DFT results

crystal, symmetry, system, method, remark, result
tetragonal GaAlRu3W, I4/mmm, -, PET-MAD-S 1.6 (machine-learned potential), -, G_Hill 96.73 GPa; VRH Young's modulus 252.6 GPa; Γ-point frequency of the computational cell's topmost phonon branch 339.5 cm-1; Poisson's ratio (Voigt–Reuss–Hill average) 0.306; polycrystalline longitudinal sound velocity 5.447 km/s; S-wave velocity of the polycrystalline material 2.881 km/s
rhombohedral Mn2SrBa2O8, R-3m, under biaxial strain of +0.75% in the (0001) plane, PBEsol, without LO-TO splitting, highest Γ-point phonon frequency 861 cm-1
Na2HfCl2Br4, C2/m, on the lattice of In2HfCl2Br4, MS2, -, calculated electronic band gap 3.44 eV
La2Ni2O3N, Fmmm, -, PBEsol, doubtful: the cell and its end members may not have kept one structure, mixing enthalpy with respect to P4/mmm LaNiO2 and P4/mmm LaNiN2 -34.45 meV per atom
Ba2Y2AsP, Imma, on the lattice of Ba2Sc2AsP, r2SCAN, -, average DOS within approximately ±0.4 eV of the Fermi level 0.805 states/eV per atom
orthorhombic MnCa2O3, Immm, -, r2SCAN, -, cell volume per atom 12.7 Å³ per atom
rhombohedral YIn2Sc2N5, R3m, -, mBJ, -, directionally averaged hole effective mass (harmonic mean) 0.490 m0
orthorhombic Ti2HfSiO8, Cmm2, at a pressure of 1.5 GPa, MACE-MPA-0 (machine-learned potential), -, cell volume per atom 10.3 Å³ per atom